Task: estimate the PET-MAD-S 1.6 (machine-learned potential) result for Ca₆Se₃O₂ (C2/m) (+0.5% (001) biaxial strain).
Answer: atomic volume 22.8 Å3/atom

Task: estimate the r2SCAN meta-GGA result for HgMg₃STe₃ (Amm2).
Answer: atomic volume 31.4 Å3/atom

Task: estimate the PET-OMat-S (machine-learned potential) result for CaCdGe (P4/nmm).
Answer: atomic volume 24.4 Å3/atom

Q: What does rev-vdW-DF2 give for LaNiAs (I41md)?
A: The atomic volume is 20.4 Å3/atom.

Task: estimate the DFT (PBEsol) result for AuGaS₂ (I4̄2d).
Answer: atomic volume 20.8 Å3/atom

Task: estimate the HSE06 hybrid DFT result for YRhPtPd (Pmmm).
Answer: atomic volume 16.7 Å3/atom

Task: estimate the HISS result for Sc₃Pt₂Zn (P4/mmm).
Answer: atomic volume 18.0 Å3/atom

Task: estimate the r2SCAN meta-GGA result for CaCdCu (P4/nmm).
Answer: atomic volume 22.9 Å3/atom